harmonic transition-state theory on r²SCAN+rVV10//rev-vdW-DF2 run on reaction Ru(chd)(CO)3* → Ru(CO)3* + chd* on Ru(0001) precovered with 10.1 H per nm², 1.59 nm² cell, chd: 1,3-cyclohexadiene (remark: the same calculation in rev-vdW-DF2 missed its lab check on clean surfaces' barriers; the barrier may be too high, as the path starts above the reactants' lowest state; the search may have missed a lower arrangement of the layer; only an estimate, as no saddle converged; may be too fast, as any rise to the separated fragments isn't counted) finished: log10 of the forward rate constant in s⁻¹ (200 °C) = -2.0, log10 of the forward rate constant in s⁻¹ (300 °C) = 0.8, log10 of the forward rate constant in s⁻¹ (400 °C) = 2.8, log10 of the reaction probability per collision from the gas (300 °C, if the layer doesn't block it) = 0.0
harmonic transition-state theory on RPBE//rev-vdW-DF2 run on reaction cyclo[C(CH2CH3)CH2CHCHCHCH]* → PhEt* + H* on Mo(110), PhEt: ethylbenzene finished: log10 of the forward rate constant in s⁻¹ (200 °C) = 13.0, log10 of the forward rate constant in s⁻¹ (300 °C) = 13.1, log10 of the forward rate constant in s⁻¹ (400 °C) = 13.1, log10 of the backward rate constant in s⁻¹ (300 °C, per site at unit coverages) = 3.0
harmonic transition-state theory on r²SCAN+rVV10//rev-vdW-DF2 run on ring cleavage of surface-bound cyclo[CH(O)CHCHCHCH] to give the open-chain species CHCHCHCHCHO* on Cu(111) (remark: the same calculation in rev-vdW-DF2 missed its lab check on barriers) finished: log10 of the forward rate constant in s⁻¹ (200 °C) = 5.5, log10 of the forward rate constant in s⁻¹ (300 °C) = 6.8, log10 of the forward rate constant in s⁻¹ (400 °C) = 7.8, log10 of the backward rate constant in s⁻¹ (300 °C) = 6.4
harmonic transition-state theory on r²SCAN+rVV10//rev-vdW-DF2 run on reaction PH* → H* + P* on Ni/Si-terminated NiSi(010) (axes b < a < c) (remark: the same calculation in rev-vdW-DF2 missed its lab check on barriers) finished: log10 of the forward rate constant in s⁻¹ (200 °C) = 11.4, log10 of the forward rate constant in s⁻¹ (300 °C) = 11.7, log10 of the forward rate constant in s⁻¹ (400 °C) = 11.9, log10 of the backward rate constant in s⁻¹ (300 °C, per site at unit coverages) = 6.9
harmonic transition-state theory on optB88-vdW//rev-vdW-DF2 run on elementary step CH3NH* → CH2NH* + H* on Si-terminated MoSi2(10-11) (hexagonal phase) (remark: the same calculation in rev-vdW-DF2 missed its lab check on barriers) finished: log10 of the forward rate constant in s⁻¹ (200 °C) = -1.3, log10 of the forward rate constant in s⁻¹ (300 °C) = 1.2, log10 of the forward rate constant in s⁻¹ (400 °C) = 2.9, log10 of the backward rate constant in s⁻¹ (300 °C, per site at unit coverages) = 2.5
harmonic transition-state theory on rev-vdW-DF2 run on Ti(CH3CH(CH2)CH3)F3(ad) → TiF3(ad) + CH3CH(CH2)CH3(ad) (γ-TiAl(110) slab, Al termination) (remark: this method missed its lab check on barriers) finished: log10 of the forward rate constant in s⁻¹ (200 °C) = 4.0, log10 of the forward rate constant in s⁻¹ (300 °C) = 5.7, log10 of the forward rate constant in s⁻¹ (400 °C) = 7.0, log10 of the backward rate constant in s⁻¹ (300 °C, per site at unit coverages) = 10.1
harmonic transition-state theory on optB88-vdW//rev-vdW-DF2 run on H transfer from adsorbed SiH3Cl to the Si/Ti-terminated C54-TiSi2(131) surface (unit cell with a < b < c) to give SiH2Cl* and H* (remark: the same calculation in rev-vdW-DF2 missed its lab check on barriers; it probably has a faster way to split) finished: log10 of the forward rate constant in s⁻¹ (200 °C) = 13.0, log10 of the forward rate constant in s⁻¹ (300 °C) = 13.0, log10 of the forward rate constant in s⁻¹ (400 °C) = 13.0, log10 of the backward rate constant in s⁻¹ (300 °C, per site at unit coverages) = 11.2, log10 of the reaction probability per collision from the gas (300 °C) = 0.0
harmonic transition-state theory on rev-vdW-DF2 run on surface reaction N2H4* → NH2NH* + H* on the (111) face of iridium at an initial methylcyclopentadienyl (MeCp) coverage of 1.2 nm⁻², slab area 1.61 × 10⁻¹⁴ cm² per cell (remark: this method missed its lab check on clean surfaces' barriers) finished: log10 of the forward rate constant in s⁻¹ (200 °C) = 6.3, log10 of the forward rate constant in s⁻¹ (300 °C) = 7.2, log10 of the forward rate constant in s⁻¹ (400 °C) = 7.9, log10 of the backward rate constant in s⁻¹ (300 °C, per site at unit coverages) = 5.6
harmonic transition-state theory on rev-vdW-DF2 run on AlF3(ads) → AlF2(ads) + F(ads) on the Rh(211) surface (remark: this method missed its lab check on barriers) finished: log10 of the forward rate constant in s⁻¹ (200 °C) = 5.5, log10 of the forward rate constant in s⁻¹ (300 °C) = 6.8, log10 of the forward rate constant in s⁻¹ (400 °C) = 7.7, log10 of the backward rate constant in s⁻¹ (300 °C, per site at unit coverages) = 10.8, log10 of the reaction probability per collision from the gas (300 °C) = 0.0
harmonic transition-state theory on r²SCAN+rVV10//rev-vdW-DF2 run on decomposition step of surface-bound cyclic CH2CH2CH2CHCH to cyclic CH2CH2CHCHCH plus adsorbed H on Al/Ni-terminated NiAl(110) (remark: the same calculation in rev-vdW-DF2 missed its lab check on barriers) finished: log10 of the forward rate constant in s⁻¹ (200 °C) = 2.3, log10 of the forward rate constant in s⁻¹ (300 °C) = 4.0, log10 of the forward rate constant in s⁻¹ (400 °C) = 5.2, log10 of the backward rate constant in s⁻¹ (300 °C, per site at unit coverages) = 6.3, log10 of the reaction probability per collision from the gas (300 °C) = -7.4
harmonic transition-state theory on rev-vdW-DF2 run on reaction Ti(C2H5)CpCl2* + H* → TiCpCl2* + C2H6* on Al-terminated Al3Ti(110) (remark: this method missed its lab check on barriers; a bond is so stretched that an adsorbate may be little more than its pieces; the barrier may be far too high, as the path may not begin at the reactant's lowest pose; the path may not begin at the reactant's pose) finished: log10 of the forward rate constant in s⁻¹ (200 °C, per site at unit coverages) = 2.7, log10 of the forward rate constant in s⁻¹ (300 °C, per site at unit coverages) = 4.5, log10 of the forward rate constant in s⁻¹ (400 °C, per site at unit coverages) = 5.8
harmonic transition-state theory on optB88-vdW//rev-vdW-DF2 run on surface reaction CH3NC(CH3)NCH2_ads → CH3NC(CH3)NCH_ads + H_ads on CoSi(100), Co/Si termination (remark: the same calculation in rev-vdW-DF2 missed its lab check on barriers) finished: log10 of the forward rate constant in s⁻¹ (200 °C) = 4.3, log10 of the forward rate constant in s⁻¹ (300 °C) = 5.9, log10 of the forward rate constant in s⁻¹ (400 °C) = 7.0, log10 of the backward rate constant in s⁻¹ (300 °C, per site at unit coverages) = 9.2, log10 of the reaction probability per collision from the gas (300 °C) = 0.0
harmonic transition-state theory on rev-vdW-DF2 run on SiF* dissociation to F* + Si* over Si-terminated NbSi2(10-12) (remark: this method missed its lab check on barriers; the surface itself rearranges) finished: log10 of the forward rate constant in s⁻¹ (200 °C) = -0.6, log10 of the forward rate constant in s⁻¹ (300 °C) = 1.8, log10 of the forward rate constant in s⁻¹ (400 °C) = 3.4, log10 of the backward rate constant in s⁻¹ (300 °C, per site at unit coverages) = 4.7
harmonic transition-state theory on rev-vdW-DF2 run on reaction chain-C6* → CCCCC* + C* on Al/Sc-terminated Al3Sc(111), chain-C6: a chain of bare carbon atoms (remark: this method missed its lab check on barriers; the surface itself rearranges) finished: log10 of the forward rate constant in s⁻¹ (200 °C) = -1.9, log10 of the forward rate constant in s⁻¹ (300 °C) = 0.7, log10 of the forward rate constant in s⁻¹ (400 °C) = 2.5
harmonic transition-state theory on rev-vdW-DF2 run on the reaction Ta(CH3NCH2)* → Ta* + CH3NCH2* on Si-terminated TaSi2(10-12) (remark: this method missed its lab check on barriers) finished: log10 of the forward rate constant in s⁻¹ (200 °C) = -6.8, log10 of the forward rate constant in s⁻¹ (300 °C) = -3.5, log10 of the forward rate constant in s⁻¹ (400 °C) = -1.2, log10 of the backward rate constant in s⁻¹ (300 °C, per site at unit coverages) = 4.0
harmonic transition-state theory on rev-vdW-DF2 run on CH2CHCHC* → CHCHCHC* + H* on Ru/Si-terminated RuSi(110) with the CsCl structure (remark: this method missed its lab check on barriers) finished: log10 of the forward rate constant in s⁻¹ (200 °C) = 5.6, log10 of the forward rate constant in s⁻¹ (300 °C) = 6.9, log10 of the forward rate constant in s⁻¹ (400 °C) = 7.9, log10 of the backward rate constant in s⁻¹ (300 °C, per site at unit coverages) = 9.1